DFT results

mBEEF run on Y2SnN(11-20) slab [R-3m], 3.5 Å film finished: DOS near EF (about ±0.2 eV) = 0.472 states/eV per atom
r2SCAN+rVV10 run on Ag5Al4(110) slab [I4/mmm], 12.3 Å film (remark: doubtful) finished: DOS near EF (about ±0.2 eV) = 0.268 states/eV per atom